Calculated properties

Formula, System, Theory, Remark, log10 k_des (s⁻¹) at 200 °C, log10 k_des (s⁻¹) at 300 °C, log10 k_des (s⁻¹) at 400 °C
CH3/CoSi(100) with mixed Co/Si termination, -, detailed balance with unit sticking on optB88-vdW//rev-vdW-DF2, the same calculation in rev-vdW-DF2 missed its lab check on binding energies, -6.0, -2.0, 0.7
SiHCl3 adsorbate on Mo(321), -, detailed balance with unit sticking on r2SCAN+rVV10//rev-vdW-DF2, "the same calculation in rev-vdW-DF2 missed its lab check on binding energies; some starts fell apart, so it may be short-lived", 5.9, 7.6, 8.7
SiH3F on Si-terminated NiSi2(111), -, detailed balance with unit sticking on rev-vdW-DF2, this method missed its lab check on binding energies, 12.7, 12.9, 13.1
chd adsorbed on Si-terminated Mo5Si3(110), "chd: 1,3-cyclohexadiene", detailed balance with unit sticking on r2SCAN+rVV10//rev-vdW-DF2, the same calculation in rev-vdW-DF2 missed its lab check on binding energies, -2.4, 1.2, 3.7